When the gas-phase reaction TiCl → Ti + Cl is calculated with CCSD(T)//PBE0-D3(BJ) (remark: a ground state's spin is unsure), the bond dissociation enthalpy (BDE) at 298 K is 407.5 kJ mol⁻¹.

We ran DFT (PBEsol) on a 5-atom Cu cluster on bare β-Mo2N(001) (lowest flat-lying form) and found that its minimum Cu-Cu interatomic distance in the cluster is 2.75 angstrom, its minimum distance to surface N atoms is 1.96 angstrom, its cluster net charge from Bader analysis is -0.94 e, its total Hirshfeld spin moment of the cluster is 0.0 μ_B and its adhesion energy relative to the free cluster frozen in its supported geometry (positive = bound) is 13.34 eV.

When CNH2_ad → CNH_ad + H_ad on the (010) facet of ScSi terminated by both Sc and Si (axis lengths c < a < b) is calculated with harmonic transition-state theory on RPBE//rev-vdW-DF2, the log10 of the reverse rate coefficient in s⁻¹ per surface site at 300 °C, for unit coverages of the reacting species is -0.3.

When the carbon interstitial (C_i) in NiAl [Pm-3m] (most stable site, C taken from diamond) is calculated with RPBE on rescaled r2SCAN geometries (remark: not checked against measurements), the heat of solution without zero-point correction is 2.85 eV.

When a surface O atom (bonded to Si, and to Mo of the adsorbate; 0.2 Å below the adsorbate-free surface's top heavy atom) beside the adsorbed product of the step O-MoCl4* + H2O → O-MoCl3(OH)* + HCl (earlier: MoCl5 binds at O-H and loses Cl as HCl) on hydroxylated α-cristobalite SiO2(101) (single silanols, 4.9 OH/nm²) (coverage 0.61 per nm²) is calculated with PBEsol ΔSCF on r2SCAN+rVV10 geometries (remark: its lab check passed, but had no case like this; the product may have lower forms), the O 1s binding energy (referenced to the vacuum level of the adsorbate-free surface, calibrated to one measured line) is 538.30 eV and the O 1s binding energy shift relative to the substrate peak is 0.36 eV.

We ran RPBE ΔSCF on r2SCAN+rVV10 geometries on an N atom (bonded to N, and to 3 W of the surface; one of 2 alike) of intact adsorbed N2 on pristine tungsten (110) substrate (coverage 0.88 per nm²) (remark: its lab check passed, but had no case like this) and found that its N 1s BE (vs. EF, one-point calibration to experiment) is 398.57 eV.

When 1,2,4-triazole adsorbed on Co(0001), with a full layer of H in fcc hollows (coverage 1.19 per nm², intact) is calculated with rev-vdW-DF2 (remark: not checked against measurements), the adsorbate binding energy Eb (more negative = stronger binding) is -0.36 eV.

We ran TASK on interstitial H near the interface of Al2O3 on As-terminated In0.5Ga0.5As(001) (9.2 Å into the In0.5Ga0.5As from interface 1, the upper As-terminated (001) face of In0.5Ga0.5As against Al2O3, bonded to 1 As + 1 In at charge +1, bonded to 1 Ga at charge -1) (remark: one site in one model; its depth differs with its charge; the same calculation in HSE06 missed its lab check) and found that its Et − Ev (+1/-1), In0.5Ga0.5As is 0.67 eV.

When a single Ag adatom on a MoS2 monolayer is calculated with transition-state theory on r2SCAN+rVV10 (remark: this method missed its lab check on barriers; only a scale, as the barrier is under 3 kT), the site-to-site jump frequency per path along the easiest direction at 25 °C is 5.6e+10 s⁻¹, the site-to-site jump frequency per path along the easiest direction at 100 °C is 9.8e+10 s⁻¹, the site-to-site jump frequency per path along the easiest direction at 250 °C is 1.8e+11 s⁻¹ and the site-to-site jump frequency per path along the easiest direction at 400 °C is 2.6e+11 s⁻¹.

When the gas-phase reaction AlMe3 + H2O → AlMe2(OH) + CH4 is calculated with transition-state theory on ωB97M-V//PBE0-D3(BJ) (remark: not checked against measurements; the reactants first form a complex; the barrier from the reactants' complex may be much higher), the log10(k′/s⁻¹), with k′ the pseudo-first-order rate constant at 100 Pa co-reactant and 200 °C is 3.6, the log10(k′/s⁻¹), with k′ the pseudo-first-order rate constant at 100 Pa co-reactant and 300 °C is 3.4 and the log10(k′/s⁻¹), with k′ the pseudo-first-order rate constant at 100 Pa co-reactant and 400 °C is 3.4.

We ran harmonic transition-state theory on r2SCAN+rVV10//rev-vdW-DF2 on SiH3Cl(ads) → SiH2Cl(ads) + H(ads) on MoSi2(112) (tetragonal, Si termination, F precoverage 14.5 nm⁻²) (1.24 nm² cell) (remark: the same calculation in rev-vdW-DF2 missed its lab check on clean surfaces' barriers; the layer has a lower arrangement that the search missed; the surface itself rearranges; the layer rearranges into a higher form than its reference, and a lower one may exist; may include a further rebuilding of the surface) and found that its log10 of the reactive sticking coefficient at 300 °C, neglecting site blocking by the layer is -11.4.

We ran RPBE on the asymmetric 72° (13 -9 -4 1)/(-12 5 7 9) grain boundary in hcp Ru (remark: not checked against measurements) and found that its grain boundary energy is 1.92 J m-2.